Computed values

Within r²SCAN, NaFePd₂ in Fm3̄m, cubic is found to have a formation energy of 0.05 eV atom⁻¹.
stannous bromide in Pnnm, orthorhombic was studied in r²SCAN, where its formation energy equals -0.79 eV atom⁻¹. In experiments on SnBr2 (Pnma), the formation enthalpy is -63.6 kcal/mol (single crystal, 298 K).
Within GGA-PBE, copper manganese antimonide in P4/nmm, tetragonal is found to have a formation energy of 0.11 eV atom⁻¹.
Within r²SCAN, AgBiNi₂O₅ in Pmc2₁, orthorhombic is found to have a formation energy of -0.78 eV atom⁻¹.
Within r²SCAN, TaAuAl in P4₁22, tetragonal is found to have a formation energy of -0.29 eV atom⁻¹.
Within r2SCAN+rVV10, Na3Bi in Fm-3m is found to have a formation energy of -0.49 eV atom⁻¹. In experiments on Na3Bi (P63/mmc), the formation enthalpy is -190.5 kJ/mol, or -0.4936 eV/atom.
CoIr₄Al₅ in P4/mmm, tetragonal was studied in r²SCAN, where its formation energy equals -0.95 eV atom⁻¹.
Within r²SCAN, BaAlH₅ in Pna2₁, orthorhombic is found to have a formation energy of -0.44 eV atom⁻¹.